Simulation summary

SrPt2CuSi2, (10-10) film, about 11 Å thick (on the ordered crystal's own axes), with Ni for the outermost Pt by HSE12 (remark: doubtful) → workfunction 4.3 eV
HfTa5Mo6 (Immm, No. 71), neutral Hf on the Ta site (site 1 of 3), supercell of 24 atoms by DFT-r2SCAN → average outward displacement of the defect's nearest neighbors 0.035 Å, largest host-atom relaxation distance 0.036 Å
YCu3P2 (C2/m, No. 12), (001) face, film thickness 19.0 Å by DFT-r2SCAN → electronic density of states near the Fermi level (within about 0.2 eV) 0.247 states/eV per atom
BaSrSi3 (Amm2, No. 38) by GAM (remark: doubtful: it includes the strain energy of another functional's geometry) → E_form -0.1 eV/atom
K2BaMnV2O8 (P-3m1, No. 164), neutral Ba on the K site, supercell of 28 atoms by HISS → calculated HOMO-LUMO energy gap ΔE_HL 2.921 eV, net spin magnetization integrated over the cell 11 μ_B, largest on-site spin moment 4.404 μ_B
Sr2PtZn (P21/m), (100) surface, 17.3 Å film by PET-OMAD-S (machine-learned potential) → surface energy γ 0.5 J m⁻²
elpasolite Rb2NaCuF6, Zn-on-Cu substitution, site fraction 1/4 by DFT-r2SCAN → largest on-site spin moment 1.154 μ_B
PbSiGe6 (I-4) by DFT-PBEsol → E_form 0.1 eV/atom
CsZnInP2 (C2/m), (010) surface, 4.2 Å film by DFT-HSE06 → surface energy γ 0.4 J m⁻²
V2Mo, slab cut parallel to the (110) plane, approximately 11 Å thick by BEEF-vdW → electronic density of states near the Fermi level (within about 0.2 eV) 1.073 states/eV per atom
Nb4NiAs (P4/mcc) by DFT-r2SCAN → E_form -0.3 eV/atom
Ba3SeO6 (R-3, No. 148), neutral missing O atom, 30-atom supercell, elemental reference states by DFT-r2SCAN → formation energy E_f 3.1 eV
CsY2TlSe4 (P-6m2, No. 187), (11-20) face, film thickness 10.3 Å by DFT-PBEsol → surface energy γ 0.6 J m⁻²
Ca2SnSe4 (Pbam, No. 55), (010) face, film thickness 17.5 Å by r2SCAN+SOC (remark: doubtful: it includes the strain energy of another functional's geometry) → surface energy γ 0.6 J m⁻²
TaMoSi (Pnma, No. 62), (100) face, film thickness 6.8 Å by DFT-r2SCAN → electronic density of states near the Fermi level (within about 0.2 eV) 0.623 states/eV per atom
CsCNSe (Pnma, No. 62) by DFT-PBEsol → V/N 27 A^3/atom
Zr3TiMo2N6 (C2/m, No. 12), (110) face, film thickness 8.9 Å by r2SCAN+D3(BJ) → calculated band gap E_g 0.0 eV
SnBiSbTe4 (P2/m) by r2SCAN+rVV10 → E_form -0.2 eV/atom
RbCo3O6 (C2/m, No. 12), (010) face, film thickness 16.8 Å by DFT-PBEsol → surface energy γ 1.2 J m⁻²
Cd2Hg3STe4 (Cm, No. 8), neutral missing Te atom (site 4 of 4), 30-atom supercell, elemental reference states by DFT-r2SCAN → formation energy E_f 1.1 eV
Pt4SSe2Te5 (P3m1, No. 156) by rVV10 → electronic density of states near the Fermi level (within about 0.4 eV) 0.389 states/eV per atom
YLuInSc3Pd6 (Imm2, No. 44) by PET-MAD-S 1.6 (machine-learned potential) → max. Γ phonon freq. (computed cell) 221.4 cm⁻¹, energy of mixing ΔE_mix (reference states: YLu2Sc3Pd6 and YIn2Sc3Pd6, both in space group Immm) -0.767 meV atom⁻¹
Ca2LaCu (P4mm, No. 99), (110) face, film thickness 5.1 Å by DFT (LDA) → calculated band gap E_g 0.0 eV
Zr3Ti5N8 (F222, No. 22) by DFT-r2SCAN → electronic density of states near the Fermi level (within about 0.4 eV) 0.422 states/eV per atom